According to DFT (r2SCAN), an O atom (bonded to 1 In and 2 Ga; 2.96 Å from the defect) at an O vacancy holding one H (charge -1; as H on metal; the missing O was bonded to 1 In, 1 Ga and 1 Zn; nearest metals Ga at 1.9 Å, Zn at 1.9 Å, In at 2.2 Å, In at 3.5 Å and Ga at 3.5 Å) in amorphous In-Ga-Zn oxide (In:Ga:Zn = 2:1:2) (remark: not checked against measurements; a learned potential made the glass; it may ionize in a larger cell; metals trap two of the electrons, and in HSE06 such forms are almost never as stable as charge +1; without the cell's charged background, about 0.2 eV higher per unit of positive charge; with the core hole its sign may differ) has an initial-state O 1s binding-energy shift (relative to its element's mean in the defect-free film) of 0.21 eV and an initial-state O 1s binding-energy shift (relative to the same atom without the defect) of 0.06 eV.
According to LAK on r²SCAN geometries, a Ga atom (bonded to 4 O; 3.91 Å from the defect) at interstitial H (charge -1; as H on metal; nearest metals Zn at 1.7 Å, Zn at 1.7 Å, Zn at 2.4 Å, Zn at 3.1 Å and In at 3.1 Å) in a-In–Ga–Zn–O with cation ratio In:Ga:Zn = 1:3:2 (remark: such values missed their lab check; a learned potential made the glass; usually not the lowest form at this charge) has a quadrupole coupling C_Q of ⁷¹Ga of 16.1 MHz.
According to transition-state theory on ωB97M-V//r²SCAN+rVV10, the reaction SiMe3(NMe2) → SiMe3* + NMe2* (SiMe3(NMe2) = (dimethylamino)trimethylsilane) on amorphous TiO2 film surface with an areal OH density of 4.1/nm² (1.46 nm² periodic slab, gas held at 10 Pa) (remark: r2SCAN+rVV10 missed its lab check on sticking probabilities; one patch of a glass that a learned potential made; with estimated vibrations) has a log10 of the rate constant of the reaction from the adsorbed state in s⁻¹ (250 °C) of 2.6.
At the r²SCAN+rVV10 level, a full inhibitor layer of trichloro(propyl)silane (bound by Si(nPr)Cl3 + H* → SiC3H7Cl2* + HCl) on amorphous Al2O3 with 7.2 OH per nm² (1.11 nm² cell, 2.7 molecules per nm²) (remark: one patch of a glass that a learned potential made; the slab has a lower form) shows a mean length of the Si-O bonds to the surface of 1.59 Å, a mean Bader charge of a molecule's largest adsorbed fragment of 0.81 e and a change in the cell's dipole moment from the uninhibited surface (positive if its positive end points outward) of -0.05 e Å.
At the rev-vdW-DF2 level, the reaction SiH4* → SiH3* + H* on Ni-terminated δ-Ni2Si(100) (axes b < a < c) precovered with 1.9 (EtCp) per nm² (1.57 nm² cell) shows a Si-H distance in the transition state (breaking bond) of 2.16 Å, a magnitude of the transition state's imaginary frequency (rigid slab) of 309 cm-1, a net Bader charge on the adsorbate in the transition state of -0.09 e and a zero-point correction to the forward barrier of -0.04 eV.
At the r²SCAN ΔSCF on r²SCAN+rVV10 geometries level, a surface O atom (bonded to 3 Mg, and to Hf of the adsorbate; 0.1 Å above the adsorbate-free surface's top heavy atom) beside the adsorbed product of the step O-H* + HfCl4 → O-HfCl3* + HCl on hydroxylated MgO(111), with 13.1 bridging OH per nm² (coverage 1.09 per nm²) (remark: its lab check passed, but had no case like this; the product may have lower forms) shows a core-level O 1s binding energy (from the vacuum level of the adsorbate-free surface, calibrated to one measured line) of 532.57 eV, a core-level O 1s binding-energy shift (relative to the substrate's own line) of 0.34 eV, an initial-state part of the O 1s shift (relative to the substrate's own line) of 0.69 eV and a final-state (screening) part of the O 1s shift (relative to the substrate's own line) of -0.35 eV.
At the r²SCAN+rVV10 level, tetragonal P42/nmc HfO2 containing 25 substitutional Zr atoms per 100 cation sites (dopants successively filling adjacent cation sheets normal to the polar phase's [100] direction) (Hf24Zr8O64 periodic cell, no epitaxial constraint, relaxed lattice) shows an effective coordination number of Zr of 6.6, a mean bond length of Zr of 2.149 Å, an effective coordination number of Hf of 6.6, a mean bond length of Hf of 2.141 Å, an effective coordination number of O of 3.3 and a mean bond length of O of 2.143 Å.
At the DFT (r2SCAN) level, the 11 O atoms (those within 4 Å of the defect) at an O vacancy holding one H (charge +1; as H on metal; the missing O was bonded to 2 In and 2 Zn; nearest metals Zn at 1.8 Å, Zn at 1.8 Å, In at 2.6 Å, In at 2.7 Å and Ga at 2.8 Å) in amorphous InGaZnO4 (cooled at 270 K/ps) (remark: not checked against measurements; a learned potential made the glass; without the cell's charged background, about 0.2 eV higher per unit of positive charge) shows a mean initial-state O 1s binding-energy shift (relative to the same atoms without the defect) of 0.12 eV.
At the PBEsol on rescaled r²SCAN geometries level, an isolated [110] wire in vacuum, 1.55 nm in diameter, of Al3Sc [Pm-3m, No. 221] (64 atoms per unit cell, composition Al48Sc16) (remark: this method missed its lab check on elements' work functions) shows a work function of 3.97 eV.
According to ωB97X-D3(BJ), the homogeneous gas reaction in which TiBr4 and AlH3 swap ligands to yield TiHBr3 and AlH2Br has a Ti-H distance (new bond in the first product) of 1.65 Å, a Ti-H Mayer bond order (new bond in the first product) of 0.97, a Hirshfeld charge on the Ti in the first product of 0.34 e, a Al-Br distance (new bond in the second product) of 2.25 Å, a Al-Br Mayer bond order (new bond in the second product) of 1.18 and a Hirshfeld charge on the Al in the second product of 0.49 e.
According to RPBE at r²SCAN's lattice, substitutional arsenic on the silicon site complexed with a hydrogen interstitial (As_Si–H_i) in alpha-quartz SiO2 (charge 0, C1 symmetry, local vibrational mode: the highest of 4, mainly a stretch of O-H) has a harmonic wavenumber of 3480 cm-1.
According to DFT (r2SCAN), substitutional cadmium on the aluminum site (Cd_Al) in ordered In0.125Al0.875N [Cm, No. 8] (alloy with ordered site occupancy, 2a crystallographic site with 4 adjacent nitrogen atoms, 1.91 Å away on average) has a unpaired electrons (charge 0) of 1 and a unpaired electrons (charge -1) of 0.0.
At the ωB97M-V//r²SCAN+rVV10 level, SiHMe3 adsorbed on bare AlN(10-10) (molecular adsorption, coverage 1.08 nm⁻²) (remark: not checked against measurements; at best metastable, as a reacted form is lower in r2SCAN+rVV10) shows an adsorption energy (negative if bound) of -1.08 eV.
According to rev-vdW-DF2, adsorbed CH3C(O)O on Ru(10-15) has a shortest bond from adsorbate O to surface Ru of 2.05 Å, a longest C-H bond length within the adsorbate of 1.10 Å, a C-C bond length within the adsorbate of 1.50 Å and a C-O bond length within the adsorbate of 1.28 Å.
At the B2GP-PLYP-D3(BJ)//ωB97X-D3(BJ) level, the gas-phase dissociation MoF5(NHMe) → MoF5 + NHMe (remark: not checked against measurements) shows a bond dissociation energy at 0 K of 2.42 eV.
According to r²SCAN+rVV10, Ge-doped t-ZrO2 (P42/nmc) at 12.5% of cation sites, with dopants filling successive neighbouring cation planes perpendicular to the polar-phase c axis (Zr28Ge4O64 periodic cell, no epitaxial constraint, relaxed lattice) (remark: not checked against measurements) has a calculated band gap (counting any defect levels) of 4.57 eV.
At the HSE06 ΔSCF on r²SCAN geometries level, substitutional nitrogen on the oxygen site complexed with substitutional silicon on the zirconium site (N_O–Si_Zr) in monoclinic ZrO2 (charge -1, on the O site with 4 Zr at 2.15 to 2.27 Å, atom: Zr with 6 O at 2.09 to 2.24 Å and 1 N at 2.28 Å, 2.3 Å from the defect) (remark: such values missed their lab check, which had only other elements) shows a core-level Zr 3d binding-energy shift (relative to the perfect crystal) of -0.46 eV.
According to rev-vdW-DF2, Co(CH3C(O)CHC(CH2)O)* → Co* + CH3C(O)CHC(CH2)O* on CoAl(110) (mixed Al/Co termination) (remark: this method missed its lab check; the saddle has no imaginary mode on a rigid slab; the program warned about an electronic state) has an activation barrier from the adsorbed reactant of 0.49 eV.
At the scalar-relativistic MP2 level, the Co + Cs system (two neutral atoms in free space) (lowest-energy spin-unrestricted solution found) (remark: less sure, as one determinant describes the pair poorly; unlike r2SCAN's) shows a net number of unpaired spins (1.8 Å apart) of 0.00.
At the ωB97M(2)//PBE0-D3(BJ) level, the gas-phase reaction In(OEt)3 + H2S → In(OEt)2(SH) + EtOH (remark: not checked against measurements; the reactants first form a complex; the barrier from the reactants' complex may be much higher) shows an activation enthalpy at 298 K (one step, from separated reactants) of -41.4 kJ/mol.
According to harmonic transition-state theory on rev-vdW-DF2, the decomposition of surface-bound CHC(O)CH2O to surface-bound CHC(O)CHO and hydrogen adatom on Cu(111) (remark: this method missed its lab check on barriers) has a log10 of the forward rate constant in s⁻¹ (200 °C) of 3.3, a log10 of the forward rate constant in s⁻¹ (300 °C) of 5.1, a log10 of the forward rate constant in s⁻¹ (400 °C) of 6.3 and a log10 of the backward rate constant in s⁻¹ (300 °C, per site at unit coverages) of 4.7.
At the LAK on r²SCAN geometries level, an O atom (neighbours Ga at 1.91 Å (which has 3 O), In at 2.20 Å (6 O), In at 2.22 Å (5 O), In at 2.31 Å (6 O); 2.61 Å from the defect) at an O vacancy holding one H (charge -1; as H on metal; the missing O was bonded to 2 In and 1 Ga; nearest metals In at 1.7 Å, In at 1.8 Å, In at 2.1 Å, In at 3.0 Å and In at 3.6 Å) in a-In–Ga–Zn–O with cation ratio In:Ga:Zn = 4:1:1 (remark: such values missed their lab check; a learned potential made the glass; it may ionize in a larger cell; metals trap two of the electrons, and in HSE06 such forms are almost never as stable as charge +1) shows a quadrupole coupling C_Q of ¹⁷O of -0.90 MHz and a field-gradient asymmetry η of 0.63.
According to ωB97M-V/C-PCM//B3LYP-D4, the aqueous cleavage of the Al-O bond of [C2H8AlO8]⁺ (SMILES O=C1[O][Al+:1](<-[OH2])(<-[OH2])(<-[OH2])(<-[OH2:2])[O]C1=O, between its mapped atoms) by water (water ligand exchange in neat water with 3 additional explicit waters) (remark: this method missed its lab check) has a Gibbs energy of the reactant complex relative to the separated reactants (25 °C) of -24.5 kJ/mol, a Gibbs energy of the transition state relative to the separated reactants (Al-O breaks, 25 °C) of 12.4 kJ/mol and a Gibbs energy of the product complex relative to the separated reactants (25 °C) of -30.4 kJ/mol.
At the binary-encounter-Bethe (BEB) theory on Hartree-Fock orbitals with an ωB97M-V threshold level, gaseous NbCl4(NHMe) (name: tetrachloro(methylamido)niobium) (remark: not checked against measurements; Hartree-Fock's electronic state may differ from DFT's) shows a total electron-impact ionization cross section at 100 eV of 19.9 Å², a total electron-impact ionization cross section at 200 eV of 15.7 Å², a total electron-impact ionization cross section at 500 eV of 9.17 Å² and a total electron-impact ionization cross section at 1000 eV of 5.54 Å².
According to r²SCAN+rVV10, the reaction [C6H5S]* + HfCl4 → Cl* + [C6H5S]HfCl3 at a full inhibitor layer of benzenethiol (bound by PhSH + NH2* → C6H5S* + NH3; 3.4 per nm²), less one molecule per cell, on amorphous Si3N4 with 4.3 NH2 and 4.3 NH per 100 Å² of surface (1.16 nm² of surface per supercell) (remark: an unconfirmed saddle; one patch of a glass that a learned potential made; the slab has a lower form) has a reacting Hf-S distance at the transition state of 2.57 Å, a reacting Cl-Si distance at the transition state of 2.76 Å, a reacting Hf-Cl distance at the transition state of 2.61 Å and a reacting S-Si distance at the transition state of 2.88 Å.
According to PBE0-D3(BJ)/SMD//B3LYP-D4 with no outer waters and a literature proton hydration energy, the aqueous half-reaction [Cu(C6H4O2)(H2O)2] + e⁻ ⇌ [Cu(C6H5O2)(OH)]⁻ + H2O (ligand, in any protonation state: catecholate) (remark: the same calculation in ωB97M-V/SMD missed its lab check; the method's mean absolute error on like measurements is 0.38 V; a ligand is largely a radical, so the oxidation state is only formal) has a standard reduction potential vs SHE of 0.19 V.
According to hybrid DFT (HSE06), an O vacancy with Mg in place of Hf beside it near the interface of amorphous HfO2 on amorphous In2O3 (at a depth of 0.0 Å in amorphous HfO2 from interface 1) (remark: one site in one model; this method missed its lab check) has an isotropic O-17 hyperfine coupling of the atom with the most spin (charge state +1) of -74.2 MHz.
At the r²SCAN+rVV10 level, a shorted capacitor of wurtzite AlN (0001) between RhAl(110) electrodes (8 cation planes thick, CsCl-type RhAl strained to fit the film, abrupt single-domain model) (remark: this method missed its lab check; the electrode is strained by up to 6.4%; sensitive to the k-mesh; includes any change in the interface's bonding) shows a change in the electron barrier on polarization switching (pointing away from the electrode minus toward it) of 0.15 eV, a change in the electron barrier on polarization switching (pointing away from the electrode minus toward it, scaled to a thick film) of 0.15 eV and an effective screening length of 0.005 Å.
At the DFT (PBEsol) level, polar orthorhombic (Pca21) Hf0.5Zr0.5O2 with Ca on 6.25% of the cation sites and compensating vacancies on 3.12% of the O sites (Hf15Zr15Ca2O62 SQS (one configuration), (111) film, in-plane strain +2% biaxial, single domain, long axis labelled 1, polarization axis labelled 3 with its sense taken from the fluorite parent) (remark: not checked against measurements) shows a piezoelectric constant e33 of -0.79 C/m², a piezoelectric constant e31 of -1.15 C/m², a piezoelectric constant e32 of -1.61 C/m², a piezoelectric constant e15 of -0.08 C/m² and a piezoelectric constant e24 of 0.84 C/m².
According to DFT (r2SCAN), an In atom (bonded to 6 O at 2.10 to 2.44 Å) in a-In–Ga–Zn–O with cation ratio In:Ga:Zn = 5:1:3 (defect-free, melt-quenched sample 2) (remark: such values missed their lab check, which had only other elements; a learned potential made the glass) has a quadrupole coupling C_Q of ¹¹⁵In of 112 MHz and a field-gradient asymmetry η of 0.58.
According to ωB97M-V//ωB97X-D3(BJ), the gas-phase ion-pair formation e⁻ + ICN → CN⁻ + I⁺ + e⁻ (parent molecule: cyanogen iodide) (remark: not checked against measurements) has a thermochemical threshold energy at 0 K of 9.62 eV.
At the RPBE level, niobium at the coincidence-lattice interface of copper (111) with the (0001) face of β-phase Si3N4 (A = 0.50 nm² per solute, coincidence lattice of 9:1 surface meshes, azimuthal rotation 0°, Si3N4 strained by -0.3% and -0.3%) (remark: the same calculation in r2SCAN missed its lab check; an idealized interface, with no sites tried inside the Si3N4; the conductor would break within itself first; the fracture surfaces are metastable) shows a Rice-Wang change in the work of separation per solute atom (negative if embrittling) (solute on the Cu fracture surface) of 0.82 eV.